Simulation summary

We ran GGA-PBEsol on In6P4SbAs (space group No. 6) and found that its energy of mixing from In3P2As and In3P2Sb in the Pm structure is 3.882 meV/atom.